DFT results

Formula	System	Functional	Remark	Result
a-Si3N4 with F and NH (rearranged structure)	one impact of a neutral 5 eV H atom, θ = 0°, impact point 0.1 Å from the uppermost Si atom, impact parameter 0.69 Å to an F at +0.6 Å and 0.10 Å to an Si at −0.8 Å relative to the top, T_s = 0 K, depth positive below the highest host atom, negative above	r²SCAN molecular dynamics	one trajectory, not a mean; a learned potential made the glass	depth of the projectile (at 0.3 fs) -3.41 Å; depth of the projectile (at 2.3 fs) -2.78 Å; depth of the projectile (at 4.4 fs) -2.15 Å; depth of the projectile (at 6.6 fs) -1.53 Å; depth of the projectile (at 9.5 fs) -0.98 Å; depth of the projectile (at 12.3 fs) -0.70 Å
(2×1) O overlayer of 0.5 ML coverage on Mo(110), O in threefold hollows	one impact of a neutral 50 eV Ar atom, impact at θ_i = 75°, aimed 1.77 Å off O lying 1.1 Å above the top and 0.94 Å off O lying 1.1 Å above the top, slab held at 0 K, depths counted downward from the highest host atom, negative above it	r²SCAN molecular dynamics	one trajectory, not a mean	depth of the projectile (at 0.8 fs) -4.44 Å; depth of the projectile (at 5 fs) -4.27 Å; depth of the projectile (at 9.2 fs) -4.11 Å; depth of the projectile (at 13.4 fs) -3.94 Å; depth of the projectile (at 17.6 fs) -3.77 Å; depth of the projectile (at 21.7 fs) -3.60 Å
(100)-oriented silicon with 10.2 × 10¹⁴ chlorine atoms/cm² added to its bare p(2×2) asymmetric-dimer surface	one impact of a neutral 25 eV Kr atom, incident along the surface normal, on a trajectory passing 1.55 Å from the Cl atom 0.7 Å below the top and 1.81 Å from the Cl atom 1.9 Å below the top, substrate at 0 K, depth measured down from the topmost host atom, negative above it	r²SCAN molecular dynamics	one trajectory, not a mean	depth of the projectile (at 47.2 fs) 0.37 Å; depth of the projectile (at 58.9 fs) 0.96 Å; depth of the projectile (at 126.6 fs) 3.13 Å; depth of the projectile (at 258.6 fs) 3.11 Å; depth of the projectile (at 393.6 fs) 0.58 Å; depth of the projectile (at 516.6 fs) -1.95 Å
clean Cu(111)	one impact of a neutral 50 eV Ar atom, impact at 30° to the surface normal on a slab at 0 K, incoming line at perpendicular distances of 0.44 and 1.77 Å from two uppermost Cu atoms, depth positive below the highest host atom and negative above	r²SCAN molecular dynamics	one trajectory, not a mean	depth of the projectile (at 0.8 fs) -3.90 Å; depth of the projectile (at 5 fs) -3.33 Å; depth of the projectile (at 9.2 fs) -2.77 Å; depth of the projectile (at 13.4 fs) -2.21 Å; depth of the projectile (at 17.7 fs) -1.65 Å; depth of the projectile (at 22.5 fs) -1.15 Å
clean Ru(0001)	one impact of a neutral 25 eV H atom, incidence ⊥ surface, top-layer Ru 0.77 Å off the incident axis, another Ru 1.30 Å off it at depth 2.0 Å, slab T = 0 K, depth from the top host atom (+ below, − above)	r²SCAN molecular dynamics	one trajectory, not a mean; leaves out the loss to the electrons, which may be larger	depth of the projectile (at 13.5 fs) -2.25 Å
clean TiN(100)	one impact of a neutral 35 eV Ar atom, normal incidence (polar angle 0°), impact parameter 0.1 Å to the highest atom (N), 0.10 Å to top N and 0.10 Å to Ti 2.2 Å below the top, slab temperature 0 K, depths below the host's topmost atom, negative above	r²SCAN molecular dynamics	one trajectory, not a mean	depth of the projectile (at 1 fs) -3.57 Å; depth of the projectile (at 6 fs) -2.92 Å; depth of the projectile (at 11 fs) -2.27 Å; depth of the projectile (at 16.3 fs) -1.63 Å; depth of the projectile (at 22.6 fs) -1.00 Å; depth of the projectile (at 25.4 fs) -0.78 Å
rearranged form of amorphous Al2O3 with F	one impact of a neutral 50 eV Ar atom, incident along the normal, aimed at a point 0.1 Å from the middle of the widest gap between the top atoms, on a line that passes 0.39 Å from Al 1.4 Å below the top and 1.55 Å from O 0.9 Å below the top, slab at 0 K, depths below the host's highest atom, negative above it	r²SCAN molecular dynamics	the slab is thin for this impact; one trajectory, not a mean; a learned potential made the glass	depth of the projectile (at 0.8 fs) -2.49 Å; depth of the projectile (at 5 fs) -1.84 Å; depth of the projectile (at 9.2 fs) -1.19 Å; depth of the projectile (at 13.4 fs) -0.55 Å; depth of the projectile (at 18.6 fs) 0.14 Å; depth of the projectile (at 19.6 fs) 0.23 Å
non-crystalline SiO2 with F, in reconstructed form	one impact of a neutral 25 eV Xe atom, 0 K slab, normal-incidence trajectory whose line lies 0.56 Å from F 1.4 Å under the top and 0.92 Å from Si 2.3 Å under the top, taken at the projectile's force maximum	r²SCAN molecular dynamics	the slab is thin for this impact; one trajectory, not a mean; a learned potential made the glass	depth of the projectile (below the host's highest atom, negative above it) -0.25 Å
clean MgO(100)	one impact of a neutral 15 eV Ar atom, incident along the normal, aimed at a point 0.1 Å from the highest Mg atom, on a line that passes 0.10 Å from Mg at the top and 0.09 Å from O 2.1 Å below the top, slab at 0 K, depths below the host's highest atom, negative above it	r²SCAN molecular dynamics	one trajectory, not a mean	depth of the projectile (at 97 fs) -2.19 Å; depth of the projectile (at 115 fs) -2.90 Å; depth of the projectile (at 130 fs) -3.51 Å; depth of the projectile (at 145 fs) -4.11 Å
fluorinated monoclinic HfO2(-111), with 18.3 F per nm², after 4.6 exchanges per nm² of O for 2 F	one impact of a neutral 25 eV Ar atom, incident along the normal, on a line that passes 0.85 Å from F 2.1 Å below the top and 1.61 Å from Hf 2.9 Å below the top, slab at 0 K, depths below the host's highest atom, negative above it	r²SCAN molecular dynamics	one trajectory, not a mean	depth of the projectile (at 1.2 fs) -2.51 Å; depth of the projectile (at 7.1 fs) -1.86 Å; depth of the projectile (at 13 fs) -1.21 Å; depth of the projectile (at 18.9 fs) -0.56 Å; depth of the projectile (at 24.8 fs) 0.08 Å; depth of the projectile (at 30.9 fs) 0.70 Å